Computed values

r2SCAN+rVV10 run on non-crystalline Nb2O5, reaction Nb-O + NH3 → Nb-NH2 + H-O of one molecule with one Nb-O bond, bond with the minimum transition-state energy among those sampled (remark: barely checked against measurements; a learned potential made the glass; probably about 0.2 eV too low, to judge by coupled cluster on molecules; the search is unsure in glasses with a metal) finished: barrier to reaction from the molecule's energetically most favourable state beside the bond = 1.20 eV
rev-vdW-DF2//r2SCAN+rVV10 run on adsorbate-free Cu(100), reaction MoCl5 → MoCl4* + Cl* (dissociative adsorption), 1.01 nm² surface cell (remark: r2SCAN+rVV10 missed its lab check on barriers; the saddle may be that of another motion) finished: activation barrier from the adsorbed state = 0.22 eV, ΔETS with reactants at infinite separation as reference = -2.96 eV, reverse barrier height Eb,rev = 0.49 eV
r2SCAN+rVV10 run on H-terminated Ge(111) with one H per top-layer Ge atom, etch step I2(g) → I (on its neighbour I) + I (on the site's own Ge), with the surface's Ge-I parted (the first reaction of I2 near the Ge-Ge back bond of (*Ge)GeI3; once the site has reacted with 2 HI), 1.25 nm² surface cell (remark: this method missed its lab check on barriers; another bond may react more easily) finished: intrinsic activation energy (relative to the adsorbed reactant) = 0.91 eV, saddle-point energy relative to the separated reactants = 0.25 eV, transition-state energy relative to the final state, ETS − EFS = 0.87 eV
r2SCAN+rVV10 run on amorphous SiO2 with 4.1 OH per nm², reaction O-H* + O-AlBr2* → (O)2AlBr* + HBr (later ligand exchange; following O-H* + AlBr3 → O-AlBr2* + HBr; the grafted Al is bonded to one O and one OH of the surface), 1.45 nm² cell (remark: this method missed its lab check on barriers; one patch of a glass that a learned potential made) finished: energy barrier = 1.36 eV
HSE06-D3(BJ)//r2SCAN+rVV10 run on otherwise clean InAs(110) surface, reaction AsH2C(CH3)3(g) + Cl* → AsHC(CH3)3* + HCl(g) (exchange with a surface group; the molecule's H atom bonds to the surface group's Cl atom, and the rest of the molecule stays on the surface) at a surface In atom, co-adsorbed H on an adjacent As, slab supercell with 1.57 nm² surface area per side (remark: not checked against measurements; a lower path may exist; no saddle was found; the barrier may be largely the molecule's release from another site) finished: activation barrier from the adsorbed state = 1.87 eV
r2SCAN+rVV10 run on β-Si3N4(0001) at surface densities of 6.0 Cl nm⁻² and 6.0 NH nm⁻², etch step (*N)2(*NH)SiCl + HF(g) + HF(g) → (*N)(*NH)SiClF + *NH + HF(g) (HF breaking the Si-N back bond (to *N), with a second HF as the proton's relay), 1.50 nm² surface cell (remark: this method missed its lab check on barriers; a higher saddle may lie on the way; the saddle covers only a later part of the step) finished: energy barrier from the adsorbed reactants to the transition state = 1.97 eV, saddle-point energy relative to the separated-reactant asymptote = 1.36 eV
HSE06-D3(BJ)//r2SCAN+rVV10 with a CCSD(T) cluster correction run on H-terminated Si(100)-(2×1) (one H per dimer atom), etch step (*Si)2(*SiH)Si• + CHF3(g) → (*Si)2(*SiH)SiF + CHF2(g) (the dangling bond taking F from CHF3), 1.18 nm² surface cell (remark: this method missed its lab check on barriers; semilocal DFT tends to lower or remove radicals' barriers) finished: energy barrier from the adsorbed reactants to the transition state = 1.68 eV, saddle-point energy relative to the separated-reactant asymptote = 1.53 eV, reverse barrier from the adsorbed products = 2.00 eV, overall energy barrier (largest increase from any state to a subsequent one, including desorption) = 1.68 eV
ωB97M-V//r2SCAN+rVV10 run on (01-12) surface of InF3, ligand transfer F* + AlCl(CH3)2 → CH3* + AlFCl(CH3), which hands CH3 to a top In atom (originally bonded to 6 F; already with 2 CH3 in place of as many F), 1.17 nm² surface cell (remark: r2SCAN+rVV10 missed its lab check on barriers; a higher saddle may lie on the way; a lower path may exist; other bonds change too; the barrier may be largely the molecule's release from another site) finished: intrinsic activation energy (relative to the adsorbed reactant) = 1.94 eV, saddle-point energy relative to the separated reactants = -0.64 eV, reverse barrier from the adsorbed products = 2.25 eV, overall barrier including desorption (largest rise from any state to a later one) = 2.94 eV
rev-vdW-DF2//r2SCAN+rVV10 run on (OH + H)/Si0.5Ge0.5(100) (one Si–OH and one Ge–H per dimer, alternate sides of the row), etch step (*GeH)(*Si)2Si(OH) + HCl(g) → (*GeH)(*Si)2SiCl + H2O(g) (HCl replacing OH), Si site with initial bond lengths Si–O 1.66 Å, Si–Si 2.35 and 2.36 Å, Si–Ge 2.47 Å, cleavage of the 1.66 Å bond, 1.22 nm² surface cell (remark: r2SCAN+rVV10 missed its lab check on barriers; one random arrangement of the alloy) finished: energy barrier from the adsorbed reactants to the transition state = 0.69 eV, saddle-point energy relative to the separated-reactant asymptote = 0.24 eV, reverse barrier from the adsorbed products = 0.88 eV
HSE06-D3(BJ)//r2SCAN+rVV10 run on clean Si(001)-2×1 with +1.5% in-plane biaxial strain, reaction C (second layer) + Si (top layer) → C (top layer) + Si (second layer) (direct exchange between the top two layers; the two bonded atoms swap places directly, with no adatom or vacancy to help), 2.44 nm² surface cell (remark: not checked against measurements; its electronic state is in doubt; the reference surface relaxed to a lower form) finished: activation energy (largest minimum-to-saddle rise) = 1.68 eV, Ea,rev (largest minimum-to-saddle rise) = 2.24 eV
rev-vdW-DF2//r2SCAN+rVV10 run on fivefold site on the (01-12) surface of GaF3, ligand transfer F* + SiHCl(CH3)2 → H* + SiFCl(CH3)2, which hands H to a top Ga atom (originally bonded to 5 F), 2.01 nm² surface cell (remark: r2SCAN+rVV10 missed its lab check on barriers; a lower path may exist) finished: intrinsic activation energy (relative to the adsorbed reactant) = 0.88 eV, saddle-point energy relative to the separated reactants = -0.14 eV, reverse barrier from the adsorbed products = 0.69 eV
r2SCAN+rVV10 run on hydroxylated β-Ga2O3 (010) with 5.8 on-top OH/nm² and 5.8 bridging OH/nm², reaction O-H* + ZnEt2 → O-ZnEt* + C2H6 (first ligand exchange), 1.37 nm² supercell (remark: this method missed its lab check on barriers) finished: Ea (from the adsorbed state) = 0.36 eV, saddle-point energy relative to the reactant asymptote = -0.68 eV, reverse barrier from the adsorbed products = 1.84 eV, overall energy barrier including desorption (largest rise from any state to a subsequent one) = 0.37 eV